formula	symmetry	system	functional	remark	⁶⁹Ga isotropic hyperfine coupling [MHz]	axial hyperfine coupling constant b of ⁶⁹Ga (with A∥ = a + 2b) [MHz]
beta-Ga2O3	C2/m	S–Zn defect pair (S_{O}–Zn_{Ga}), charge 0, spin 1/2, on the Ga site with 4 O at a mean 1.84 Å and the O site with 3 Ga at a mean 1.91 Å, about Cs symmetry, nucleus: Ga with 5 O at 1.94 to 2.12 Å and 1 S at 2.32 Å, 2.32 Å from the atom with the most spin, mean of 2 alike	HSE06	this charge is never the stable one; the isotropic part lacks core polarization	-50.4	-0.71
GaN	-	B–Ga defect pair (B_{Ga}–Ga_{i}), charge 0, spin 1/2, about Cs symmetry, nucleus: Ga with 3 N at 1.94 to 1.95 Å and 1 B at 2.00 Å, 2.99 Å from the atom with the most spin	DD-PBE0 on HSE06 geometries	the isotropic part lacks core polarization	699	45.2
GaP	-	N–O defect pair (N_{P}–O_{P}), charge 0, spin 1/2, about Cs symmetry, nucleus: Ga with 1 N at 2.02 Å and 3 P at 2.38 to 2.40 Å, 3.35 Å from the atom with the most spin	r²SCAN on HSE06 geometries	the isotropic part lacks core polarization; in a test radical the isotropic part was over 25% off the all-electron value	102	4.95
GaAs	-	O–Si defect pair (O_{As}–Si_{Ga}), charge +1, spin 1/2, about C1 symmetry, nucleus: Ga with 3 As at 2.45 to 2.48 Å, with the most spin	PBEsol on HSE06 geometries	this charge is never the stable one; the isotropic part lacks core polarization	1240	59.9